First-principles data

* Mg2CdZnO4 (Pm, #6): MACE-MPA-0 (machine-learned potential) shear modulus (Hill average) 33.45 GPa, Young's modulus (Hill average) 90.52 GPa
* BaSnHf2O6 (P4/mmm, #123): DFT (PBEsol) (remark: doubtful) mean electron effective mass 0.82 electron masses
* In3GaSe2S2 (P3m1, #156), +1.5% (0001) biaxial strain: MACE-MPA-0+D3(BJ) (machine-learned potential) energy relative to the unstrained cell 3.752 meV/atom, mean in-plane stress, positive in tension 1.437 GPa
* Y2Sc3N5 (C2/m), -0.75% biaxial strain in the (001) plane: DFT (PBEsol) calculated band gap 0.00 eV